First-principles data

formula; space group; system; method; remark; result
K₃InBr₄; I4/mmm, no. 139; -; GGA-PBEsol; -; lowest optical phonon at the zone centre (negative if imaginary) 15.87 cm⁻¹
Fe₂NiW; P4/mmm, no. 123; -; r²SCAN; doubtful: the cells may be in different spin or electronic states, so their differences needn't come from the stated change; "spin polarisation near the Fermi level -9.91 %; orbital moment of the most magnetic element 0.043 μB"
YSc3Al2N6; C2/m; -; HSE; -; "calculated widest gap near the Fermi level 1.418 eV; calculated gap between filled and empty levels 1.418 eV"
Na₅CuO₂Te; P4/mmm, no. 123; As_Te center, site fraction 1/4; N12; -; "net spin moment of the cell 1 μB; largest spin moment on one atom 0.281 μB"
Sb₃AsS₆; -; Te_S center (site 4 of 6) in a sheet, site fraction 1/18; TASK; -; electron affinity 3.77 eV
Y₄TaN₅; I4, no. 79; As_N center (6-fold site), site fraction 1/20; r²SCAN; -; substitution energy 3.27 eV
Be₃HgS₄; P-43m, no. 215; -; HSE; -; "lattice constant a 5.132 Å; density 4.371 g/cm³; mean distance to the nearest neighbour 2.194 Å; mean distance from Hg to its 4 nearest neighbours 2.451 Å"
In₂NP; Cm, no. 8; neutral V_P center (site 2 of 3), 36-atom supercell, referenced to the pure elements; r2SCAN+rVV10; -; formation energy 1.51 eV
In₂GaPSb₂; P3m1, no. 156; neutral Ga_P center, 24-atom supercell, referenced to the pure elements; mBEEF; doubtful: it includes the strain energy of another functional's geometry; formation energy 1.49 eV
Ca3HfSn2N6; C2/m; -; MS0; -; mean electron effective mass 0.24 m_e
Ag₂NiO₂; R-3m, no. 166; N_O center, N doping level: 12.5%; mBEEF; doubtful; net spin moment of the cell 2.122 μB
indium(III) sulfide; P2₁/m, no. 11; (100) facet, 12.4 Å thin film; TASK; -; electron affinity 5.45 eV